DFT results

crystal	symmetry	case	method	remark	result	experiment
tetragonal BiCuOSe	P4/nmm, no. 129	-	r2SCAN+rVV10	-	theoretical density 8.93 g cm⁻³; energy relative to the most stable decomposition products -11 meV/atom; cohesion energy 3.80 eV per atom	density = 8.9 g/cm³ (298 K, theoretical density from unit cell)
triclinic Cd3(BO3)2 (101) surface	P-1, no. 2	-	DFT (r2SCAN)	-	surface energy per unit area 0.68 J m⁻²	-
Fe13Ir3	P4/mmm	(102) surface	DFT (r2SCAN)	-	surface energy per unit area 2.66 J m⁻²	-
orthorhombic Co2Ir (130) surface	Cmcm, no. 63	ISPIN = 1	r2SCAN+rVV10	-	work function φ 5.28 eV	-
orthorhombic La3Mg4Si4	Immm, no. 71	-	DFT (r2SCAN)	-	shear elastic modulus 30 GPa; elastic modulus 77 GPa	-
triclinic Y24Al7RuO48	P1, no. 1	-	DFT (r2SCAN)	-	largest atomic magnetic moment 1.48 μB; μ_0M 0.03 T	-
orthorhombic LaMg5Ga2 (102) surface	Amm2, no. 38	-	r2SCAN+rVV10	-	surface energy per unit area 0.84 J m⁻²	-
tetragonal Mg15PbSn16P32	I-4, no. 82	-	r2SCANh	-	magnetic moment 0.00 μB/atom	-
tetragonal NaBaCa	P4/nmm, no. 129	-	r2SCAN+rVV10	-	enthalpy of formation 0.01 eV per atom	-
tetragonal Nb4O5 (201) surface	P42/nmc, no. 137	-	DFT (r2SCAN)	-	r²SCAN adsorption energy of F -2.279 eV	-
CuGeON	Pmc21	-	r2SCAN+rVV10	-	bulk modulus 79 GPa	-
monoclinic Y3Cu2Ga	P21/m, no. 11	-	r2SCAN+rVV10	-	enthalpy of formation -0.38 eV per atom	-
hexagonal Nb2AuAl3 (11-22) surface	P63/mmc, no. 194	-	DFT (r2SCAN)	-	work function φ 4.34 eV	-
rhombohedral Zr2Mn3Ni (10-11) surface	R-3m, no. 166	-	BEEF-vdW, on RPBE's structures	-	adsorption energy ΔE_H calculated with the BEEF-vdW functional -0.65 eV; adsorption energy ΔE_N calculated with the BEEF-vdW functional -1.99 eV; BEEF-vdW adsorption energy of H relative to that of N 1.34 eV	-
iridarsenite (IrAs2)	P21/c	-	r2SCAN+rVV10	-	magnetic moment 0.00 μB/atom	-
YFe2B2	I4/mmm	(001) surface	DFT (r2SCAN)	-	surface energy per unit area 2.10 J m⁻²	-
La3Mg4Sn4	Immm	-	DFT (PBEsol)	-	theoretical density 5.67 g cm⁻³; energy relative to the most stable decomposition products 24 meV/atom; DOS at the Fermi level 0.73 per eV per atom	-
tetragonal Ba3Sn2 (100) surface	P4/mbm, no. 127	-	r2SCAN+rVV10	-	work function φ 2.28 eV	-
monoclinic Ag2ZnSiSe3S	Cm, no. 8	-	DFT (r2SCAN)	-	shear elastic modulus 19 GPa; elastic modulus 50 GPa	-
rhombohedral Y3ScO6 (21-34) surface	R-3, no. 148	-	band alignment (HSE06, as a correction to r2SCAN)	about 0.3 eV more on a face of like energy	barrier height for electron injection from InP (HSE06) 4.20 eV	-
monoclinic MgZn2Se3	Cc, no. 9	-	G0W0 with spin-orbit coupling	-	calculated bandgap 3.20 eV	-
Ta8Os	I4/mmm	-	DFT (r2SCAN)	-	elongation of the Wulff polyhedron 1; flatness of the Wulff polyhedron 1; average surface energy of the equilibrium crystal shape 2.818 J m⁻²; formation energy at a particle size of 5 nm 0.226 eV per atom; Wadell sphericity of the Wulff polyhedron 0.96	-
N-melilite (Y2Si3O3N4)	-	(102) surface	DFT (r2SCAN)	-	surface energy per unit area 1.83 J m⁻²	-
triclinic Sn(SCN)2	P-1, no. 2	-	r2SCAN+rVV10	-	theoretical density 2.87 g cm⁻³; energy relative to the most stable decomposition products 357 meV/atom; cohesion energy 4.81 eV per atom	-
cubic TlLa3O6	Ia-3, no. 206	-	hybrid DFT (HSE06)	-	enthalpy of formation -2.74 eV per atom	-
orthorhombic TiNb	Cmmm, no. 65	-	DFT (r2SCAN)	-	calculated bandgap 0.00 eV	-
orthorhombic CsNa5As2	Immm, no. 71	-	r2SCAN+rVV10	-	elongation of the Wulff polyhedron 1.04; flatness of the Wulff polyhedron 1.12; surface area fraction of the dominant form on the equilibrium crystal shape 28 %; average surface energy of the equilibrium crystal shape 0.37 J m⁻²; formation energy at a particle size of 5 nm -0.403 eV per atom; Wadell sphericity of the Wulff polyhedron 0.94	-
rhombohedral Th3AsN3	R-3, no. 148	-	HSE06 with spin-orbit coupling where it matters, at 300 K	-	density of states effective mass of holes calculated with the HSE06 hybrid functional 6.49 m_e	-
monoclinic Na2UTiO6	P21/c, no. 14	-	HSEsol	-	calculated bandgap 3.79 eV	-
Rb4ThO4	C2/m	-	DFT (r2SCAN)	-	volume per atom 23.0 A^3/atom	-
InGe2Sb	I-42d	-	DFT (PBEsol)	-	calculated bandgap 0.00 eV	-
Sc3O	P6322	-	DFT (r2SCAN)	-	bulk modulus 92 GPa	-